Computed values

crystal & case & method & remark & result \\
\hline
a 5-atom Al cluster on bare RuAl(110) & lowest heaped or upright form & PBEsol & - & shortest Al-Al distance in the cluster 2.54 Å; distance to the nearest surface Ru atom 2.38 Å; net atomic charge summed over the cluster, Bader method 3.58 e; net Hirshfeld spin moment of the cluster 0.0 Bohr magnetons; binding energy of the cluster to the surface, relative to the free cluster in the same frozen geometry (positive if bound) 13.43 eV \\
single Pd adatom on bare CoSi2(111), ending in a Si-Co-Si trilayer & - & rev-vdW-DF2 & the same calculation in r2SCAN+rVV10 missed its lab check on barriers & adatom migration barrier for hopping in the most favourable direction 1.004 eV \\
the reaction MoH2* → MoH* + H* on Mo/Si-terminated tetragonal MoSi2(110) & - & RPBE//rev-vdW-DF2 & - & activation energy (E$_a$) relative to the adsorbed reactant state 0.97 eV \\
non-crystalline In-Zn oxide of metal composition In:Zn = 2:1 & O atom (neighbours Zn at 1.92 Å (which has 5 O), Zn at 1.94 Å (4 O), In at 2.15 Å (4 O); 3.05 Å from the defect) at an O vacancy holding one H (charge +1; as H on metal; the missing O was bonded to 3 In; nearest metals In at 1.7 Å, In at 2.0 Å, In at 3.3 Å, Zn at 3.5 Å and In at 3.6 Å) & r2SCAN & not checked against measurements; a learned potential made the glass; includes a lasting rearrangement of the glass; without the cell's charged background, about 0.2 eV higher per unit of positive charge; with the core hole its sign may differ & initial-state contribution to the O 1s binding energy shift from the average over O atoms in the defect-free film -0.44 eV; initial-state ΔBE(O 1s) vs. the same atom without the defect -0.56 eV \\
hydroxylated α-Al$_2$O$_3$(0001), with 15.3 bridging OH per nm² & reaction O-Ta(NMe2)4* + H2O → O-Ta(NMe2)3(OH)* + HNMe2 (co-reactant's ligand exchange; following O-H* + Ta(NMe2)5 → O-Ta(NMe2)4* + HNMe2; the grafted Ta is bonded to one O of the surface), slab area 1.37 nm² per cell & RPBE//r²SCAN+rVV10 & not checked against measurements & initial-state adsorption energy ΔE$_{ads}$ (negative if energetically favourable) -0.18 eV; net energy change from isolated reactants to isolated products -1.32 eV; relative energy of the adsorbed product state before desorption (separated reactants = 0) -0.87 eV; ΔE for desorption of the volatile product -0.44 eV \\
2H-phase WSe$_2$ (P63/mmc) with 6.25% substitution of Sb for Se (dopant density 2.0×10²¹ cm⁻³) & bulk layered compound, periodic impurities in the neutral charge state, lattice vectors from r2SCAN+rVV10 before doping, SOC off & HSE06 on r²SCAN+rVV10 geometries & this method missed its lab check & calculated bandgap shift of the undoped host with the same number of holes and a uniform compensating background -0.036 eV \\
amorphous In-Ga-Zn oxide (In:Ga:Zn = 1:3:6) & O atom (neighbours Ga at 1.88 Å (which has 4 O), Zn at 2.06 Å (4 O), Zn at 2.09 Å (4 O), In at 2.17 Å (5 O); 2.38 Å from the defect) at an O vacancy (charge +2; the missing O was bonded to 1 Ga and 3 Zn; nearest metals Zn at 2.2 Å, Ga at 2.3 Å, Zn at 2.5 Å, Zn at 2.6 Å and Ga at 3.1 Å) & r²SCAN with a full core hole & such values missed their lab check; a learned potential made the glass; includes a lasting rearrangement of the glass & ΔE$_{onset}$ (O K-edge XAS, relative to the same atom without the defect) 0.17 eV; ΔE$_{centroid}$ (O K-edge XAS, relative to the same atom without the defect) -0.32 eV \\
aqueous conversion of [Bi(CH3N5)(OH)2(H2O)3]⁺ (octahedral, singlet, ligand bound by 1 ring N, protonated at ring N) to [Bi(CH3N5)(OH)2(H2O)2]⁺ (square pyramidal, singlet, ligand bound by 1 ring N, protonated at ring N) & balanced by liquid water; ligand, in any protonation state: 5-aminotetrazolate & ωB97M-V/SMD//B3LYP-D4 with 12 explicit outer waters and a learned potential's vibrations & not checked against measurements; unsure by about 10 kJ/mol & ΔG°(25 °C) 8.0 kJ mol⁻¹ \\